Simulation summary

* Ru5Cu2Al7 [P4/mmm]: DFT-PBEsol E_form -0.56 eV/atom
* MoSSe [P-6m2]: DFT (LDA) volume 18.3 A^3/atom